Computed values

We ran r2SCAN+U on Fe4Ti3O12 (space group C2/m) and found that its magnetic moment per atom is 0.0 μB/atom.